{"compound": "wurtzite AlN with Zn on 16.7% of the cation sites and Zr on 16.7% of the cation sites", "system": "(0001) film at +1% biaxial strain, one quasi-random Al32Zn8Zr8N48 cell, lowest unconstrained path found for polarization reversal in 48 formula units", "method": "HSE06 on r2SCAN+rVV10 geometries", "computed band gap (at the transition state) [eV]": 2.7}
{"compound": "Ba/Mo co-substituted Pca2₁ HfO2 (Ba on 3.12% of cation sites, Mo on 3.12% of cation sites)", "system": "σ = 0, single SQS configuration, Hf30BaMoO64", "method": "DFT-LDA", "remark": "not checked against measurements", "computed band gap (counting any defect levels) [eV]": 1.5}